DFT results

bare Si(100), with buckled dimers (p(2×2)) versus amorphous Si2N2O with 1.7 NH2, 3.4 OH and 3.4 NH per nm², initial uptake of Ge2H6 with no inhibitor, precursor at 10 Pa by transition-state theory on rev-vdW-DF2//r²SCAN+rVV10 (no better than guessing on published processes) (remark: this method missed its lab check on sticking probabilities; first steps on ideal surfaces, not a film's selectivity; one patch of a glass that a learned potential made; the slab has a lower form; this approach missed its lab check on selectivity; uptake on Si2N2O is rough) => log10 of the uptake-rate selectivity for bare Si over Si₂N₂O at 400 °C 13.7, log10 of the uptake-rate selectivity for bare Si over Si₂N₂O at 500 °C 11.4